crystal  space group  functional  mean first-shell distance ⟨R⟩ for the Pb site [Å]
Sr2Zn2In2GaPb3  C2  r2SCAN  3.108